First-principles data

Crystal  Symmetry  Theory  Remark  Enthalpy of mixing ΔH_mix from the I4/mmm end members BaAg2Zn2 and BaPd2Zn2 [meV per atom]
BaAgPdZn2  F222  r2SCAN+SOC  doubtful: it includes the strain energy of another functional's geometry  16.55